Computed values

| formula | space group | functional | computed direct band gap [eV] |
|---|---|---|---|
| TlAgPaTe3 | Cmcm | HSE | 1.97 |